CsNaTlAs (Imm2) / r2SCAN shifted to the HSE06 gap with spin–orbit coupling / calculated onset–gap separation (E_onset − E_gap) 0.14 eV / E_onset (direct absorption, α = 10/μm) 1.47 eV / direct absorption coefficient at 589 nm 28 per μm / ideal solar cell efficiency η (thickness L = 0.5 μm, direct absorption) 11.2 %
Al5Sb3Po3 (Pmm2) / r2SCAN+rVV10 shifted to the HSE06 gap / calculated onset–gap separation (E_onset − E_gap) 0.51 eV / E_onset (direct absorption, α = 10/μm) 2.46 eV / direct absorption coefficient at 589 nm 3.1 per μm / ideal solar cell efficiency η (thickness L = 0.5 μm, direct absorption) 17.1 %
LiAuI4 (P21/c) / r2SCAN+rVV10 shifted to the HSE06 gap / calculated onset–gap separation (E_onset − E_gap) 0.18 eV / E_onset (direct absorption, α = 10/μm) 1.76 eV / direct absorption coefficient at 589 nm 38 per μm / ideal solar cell efficiency η (thickness L = 0.5 μm, direct absorption) 27.5 %
Ti8O13 (R-3) / r2SCAN+U shifted to the HSE06 gap / calculated onset–gap separation (E_onset − E_gap) 0.00 eV / E_onset (direct absorption, α = 10/μm) 1.98 eV / direct absorption coefficient at 589 nm 15 per μm / ideal solar cell efficiency η (thickness L = 0.5 μm, direct absorption) 26.3 %
Bi2MnGaO6 (P1) / r2SCAN+U shifted to the HSE06 gap / calculated onset–gap separation (E_onset − E_gap) 0.24 eV / E_onset (direct absorption, α = 10/μm) 4.35 eV / direct absorption coefficient at 589 nm 0.00 per μm / ideal solar cell efficiency η (thickness L = 0.5 μm, direct absorption) 7.2 %
Co2Ti3Nb(PO4)6 (R3) / r2SCAN+U shifted to the HSE06 gap / calculated onset–gap separation (E_onset − E_gap) 0.01 eV / E_onset (direct absorption, α = 10/μm) 1.50 eV / direct absorption coefficient at 589 nm 1.9 per μm / ideal solar cell efficiency η (thickness L = 0.5 μm, direct absorption) 22.6 %
Ti2FePtSb2 (I-42d) / r2SCAN shifted to the HSE06 gap / calculated onset–gap separation (E_onset − E_gap) 0.40 eV / E_onset (direct absorption, α = 10/μm) 2.12 eV / direct absorption coefficient at 589 nm 7.9 per μm / ideal solar cell efficiency η (thickness L = 0.5 μm, direct absorption) 19.1 %
Sr2ScWO6 (R-3) / r2SCAN+U shifted to the HSE06 gap / calculated onset–gap separation (E_onset − E_gap) 0.55 eV / E_onset (direct absorption, α = 10/μm) 1.48 eV / direct absorption coefficient at 589 nm 5.4 per μm / ideal solar cell efficiency η (thickness L = 0.5 μm, direct absorption) 14.5 %